First-principles data

Calculations on Cs2NaTmBr6 [Fm-3m] with r2SCAN+rVV10 yield a ΔE(VB1–VB2) of 0.00 eV.
Calculations on Ca2Ir3 [#71] with r2SCAN yield a magnetization M of 0.00 μB/atom.
With r2SCAN+rVV10, we obtain for K2VTe3 [P-1] a mean Bader basin volume V_Bader of K of 23.1 Å3, a mean Bader basin volume V_Bader of V of 13.3 Å3 and a mean Bader basin volume V_Bader of Te of 53.4 Å3.
With r2SCAN, we obtain for Y2CuSi [Amm2] a magnetization M of 0.09 μB/atom.
Calculations on CaYMgIn [#216] with r2SCAN yield an incompressibility of 44 GPa.
Calculations on NH4PdCl3 [#115] with r2SCAN yield an EFG Vzz (N) of 0.053 ×10²¹ V/m², a nitrogen electric field gradient (EFG) asymmetry parameter of 0.00, a magnitude of the N quadrupole coupling constant of 0.026 MHz, a highest N NQR frequency of 0.020 MHz, an EFG Vzz (H) of 3.05 ×10²¹ V/m² and a hydrogen electric field gradient (EFG) asymmetry parameter of 0.00.
Calculations on CaMgSc4S8 [#160] with r2SCAN yield a mean Bader basin volume V_Bader of Ca of 14.8 Å3, a mean Bader basin volume V_Bader of Mg of 5.8 Å3, a mean Bader basin volume V_Bader of Sc of 10.8 Å3 and a mean Bader basin volume V_Bader of S of 32.1 Å3.
With r2SCAN, we obtain for Pd8B2Sb [C2/m] an interband imaginary permittivity ε″ at 0.5 eV of 85, an interband imaginary permittivity ε″ at 0.75 eV of 56, an interband imaginary permittivity ε″ at 1 eV of 42, an interband imaginary permittivity ε″ at 1.25 eV of 29, an interband imaginary permittivity ε″ at 1.5 eV of 24 and an interband imaginary permittivity ε″ at 2 eV of 16.
With r2SCAN, we obtain for Pd5CuAg4 [P4/mmm] a calculated electronic band gap of 0.00 eV.
Calculations on Rb2Ti(BO3)2 [#166] with r2SCAN yield a r²SCAN energy gap without spin-orbit interaction of 2.30 eV.
Calculations on Na4ZrMo4O16 [#88] with r2SCAN shifted to the HSE06 gap yield a photon energy at which the direct absorption coefficient reaches 1 μm⁻¹ of 5.18 eV, a calculated optical absorption onset relative to Eg of 0.07 eV, a photon energy at which the direct absorption coefficient reaches 10 μm⁻¹ of 5.33 eV, a direct optical absorption coefficient α at λ = 589 nm of 0.00 per μm and an ideal PCE at 0.5 μm absorber thickness (direct transitions only) of 0.0 %.
Calculations on Mg2Ir3Si [Cmmm] with r2SCAN yield a reflectivity for light of wavelength 450 nm of 46 %, a reflectivity for light of wavelength 550 nm of 47 %, a reflectivity for light of wavelength 633 nm of 49 % and a reflectivity for light of wavelength 650 nm of 49 %.
With r2SCAN+rVV10, we obtain for C24H16CoN10Se2 [#2] a VB effective density of states at 300 K of 1.2e+20 cm⁻³, a splitting between the top valence band and the next same-spin band of 0.32 eV and an absolute energy difference between the majority- and minority-spin VBMs of 0.32 eV.
With r2SCAN+rVV10, we obtain for Sr2AsH [#14] an elastic stiffness C11 of 58.7 GPa, an elastic stiffness C12 of 32.3 GPa, an elastic stiffness C13 of 15.5 GPa, an elastic stiffness C22 of 89.0 GPa, an elastic stiffness C23 of 24.3 GPa and an elastic stiffness C33 of 61.0 GPa.
With r2SCAN, we obtain for PdCuAl3 [#156] (remark: metallic, and in good metals electrons carry most of the heat) a bulk modulus divided by modulus of rigidity of 1.65, a speed of longitudinal sound waves of 6.52 km s⁻¹, a vt of 3.77 km s⁻¹, an average elastic wave velocity vm of 4.18 km s⁻¹, a Debye temperature TD of 502 K and a minimum lattice thermal conductivity κ_min of 1.3 W/(m K).
Calculations on Sc3Pt3Al8 [#12] with r2SCAN (remark: metallic, and in good metals electrons carry most of the heat) yield a bulk modulus divided by modulus of rigidity of 2.35, a speed of longitudinal sound waves of 5.37 km s⁻¹, a vt of 2.80 km s⁻¹, an average elastic wave velocity vm of 3.13 km s⁻¹, a Debye temperature TD of 364 K and a minimum lattice thermal conductivity κ_min of 0.93 W/(m K).
Calculations on K2ReN3 [#63] with r2SCAN yield a mean atoms-in-molecules (AIM) charge on K of 0.84 e, a mean atoms-in-molecules (AIM) charge on Re of 2.26 e and a mean atoms-in-molecules (AIM) charge on N of -1.31 e.
With r2SCAN+rVV10 shifted to the HSE06 gap, we obtain for K2ThSeS2 [C2/m] a refractive index extrapolated to infinite wavelength of 2.12, an ε_inf of 4.51, a refractive index at 589 nm of 2.22, a Δn (long-wavelength limit) of 0.087, a birefringence value (Δn) at λ = 589 nm of 0.111 and a reciprocal dispersive power of 15.
Calculations on Ba2Ge3Si [Fmmm] with r2SCAN (remark: elastically unstable) yield an elastic stiffness C44 of 33.6 GPa, an elastic stiffness C55 of -12.6 GPa and an elastic stiffness C66 of 29.9 GPa.
With r2SCAN, we obtain for SrScZn2 [#123] a magnitude of the Sc quadrupole coupling constant of 16.8 MHz, a highest Sc NQR frequency of 3.61 MHz, an EFG Vzz (Zn) of -1.54 ×10²¹ V/m², a zinc electric field gradient (EFG) asymmetry parameter of 0.00, a magnitude of the Zn quadrupole coupling constant of 4.53 MHz and a highest Zn NQR frequency of 1.36 MHz.
Calculations on BaMg2GaSi [#107] with r2SCAN yield a reflectivity for light of wavelength 450 nm of 49 %, a reflectivity for light of wavelength 550 nm of 45 %, a reflectivity for light of wavelength 633 nm of 50 % and a reflectivity for light of wavelength 650 nm of 51 %.
With HSE06, we obtain for KNaSO4 [#156] a calculated minimum direct band gap of 7.14 eV and a calculated band-gap energy (incl. SOC) of 7.08 eV.
With r2SCAN, we obtain for Sr3InGaSn2 [#44] an elastic stiffness C44 of 17.2 GPa, an elastic stiffness C55 of 26.0 GPa and an elastic stiffness C66 of 30.1 GPa.
Calculations on Sr2AgGa2 [#38] with r2SCAN yield a plasma frequency ωp of 4.37 eV, a root mean square (RMS) electron velocity on the Fermi surface of 6.54 ×10⁵ m/s, a λ × ρ0 of 17.7 ×10⁻¹⁶ Ω m², a lowest free-carrier plasma energy of 2.83 eV, an ωp,max of 5.29 eV and a ρλ along the most favorable axis of 12.9 ×10⁻¹⁶ Ω m².
Calculations on ZrAg2Au [I-4m2] with r2SCAN yield a distance between nearest silver atoms of 2.90 Å, a minimum Zr–Ag interatomic distance of 2.90 Å and a minimum Zr–Au interatomic distance of 2.90 Å.
Calculations on Sc6CuAg5 [#71] with r2SCAN yield an EFG Vzz (Cu) of 0.41 ×10²¹ V/m², a copper electric field gradient (EFG) asymmetry parameter of 0.46, a magnitude of the Cu quadrupole coupling constant of 2.17 MHz and a highest Cu NQR frequency of 1.12 MHz.
Calculations on La4Rh12B3As [#229] with r2SCAN yield a mean atoms-in-molecules (AIM) charge on La of 1.54 e, a mean atoms-in-molecules (AIM) charge on Rh of -0.49 e, a mean atoms-in-molecules (AIM) charge on B of -0.03 e and a mean atoms-in-molecules (AIM) charge on As of -0.16 e.
With r2SCAN, we obtain for YSi3 [#63] a worst-axis resistivity scaling figure of merit ρ0 × λ of 41.7 ×10⁻¹⁶ Ω m².
Calculations on Li3Mg(CO3)(PO4) [P21] with r2SCAN yield an electron effective mass me* along the a direction of 1.2 m₀, a conduction-band effective mass along c of 1.6 m₀ and a conduction-band effective mass along b of 4.0 m₀.
Calculations on Ti2AuSn [P4/mmm] with r2SCAN yield an unscreened Drude plasma frequency ħω_p of 3.17 eV, a smallest principal Drude plasma energy ħω_p of 1.33 eV, a lowest-energy plasmon of 14.56 eV, a solar absorptance at zero transmittance of 49 %, a light transmittance τv of a 10 nm layer of 25 % and a spectral width of the indefinite-permittivity range of 0.00 eV.
Calculations on Mg5Rh6Al [#71] with r2SCAN yield a reflectivity for light of wavelength 450 nm of 50 %, a reflectivity for light of wavelength 550 nm of 54 %, a reflectivity for light of wavelength 633 nm of 56 % and a reflectivity for light of wavelength 650 nm of 55 %.
Calculations on Ba3Al2Ge2 [#12] with r2SCAN yield a reflectivity for light of wavelength 450 nm of 43 %, a reflectivity for light of wavelength 550 nm of 40 %, a reflectivity for light of wavelength 633 nm of 40 % and a reflectivity for light of wavelength 650 nm of 39 %.